Simulation summary

At the r2SCAN level, the 24 Zn atoms in InGaZnO4 in a low-density amorphous state at 5.24 g/cm³ (defect-free, quenched sample 2) (remark: not checked against measurements; a learned potential made the glass) shows a mean initial-state Zn 1s binding-energy shift (of the 17 bonded to 4 O, relative to the mean of all) of 0.07 eV and a mean initial-state Zn 1s binding-energy shift (of the 7 bonded to 5 O, relative to the mean of all) of -0.18 eV.
At the r2SCAN level, the 14 Zn atoms in amorphous In-Ga-Zn-O (In:Ga:Zn = 2:2:1) (defect-free, quenched sample 4) (remark: not checked against measurements; a learned potential made the glass) shows a mean initial-state Zn 1s binding-energy shift (of the 8 bonded to 4 O, relative to the mean of all) of -0.02 eV and a mean initial-state Zn 1s binding-energy shift (of the 6 bonded to 5 O, relative to the mean of all) of 0.03 eV.
At the r2SCAN level, the 24 Zn atoms in amorphous Ga-Zn oxide (Ga:Zn = 2:1) (defect-free, quenched sample 2) (remark: not checked against measurements; a learned potential made the glass) shows a mean initial-state Zn 1s binding-energy shift (of the 18 bonded to 4 O, relative to the mean of all) of 0.05 eV and a mean initial-state Zn 1s binding-energy shift (of the 5 bonded to 5 O, relative to the mean of all) of -0.30 eV.
According to r2SCAN, the 60 Zn atoms in amorphous gallium zinc oxide with an atomic Ga:Zn ratio of 1:5 (defect-free, quenched sample 1) (remark: not checked against measurements; a learned potential made the glass) has a mean initial-state Zn 1s binding-energy shift (of the 3 bonded to 3 O, relative to the mean of all) of 0.65 eV, a mean initial-state Zn 1s binding-energy shift (of the 54 bonded to 4 O, relative to the mean of all) of -0.04 eV and a mean initial-state Zn 1s binding-energy shift (of the 3 bonded to 5 O, relative to the mean of all) of 0.01 eV.